[AFQMC] CsRbAl2S4 (C2, monoclinic): cohesive energy = 4.151 eV per atom
[AFQMC] KBrCl2 (R-3m, rhombohedral): cohesive energy = 2.382 eV per atom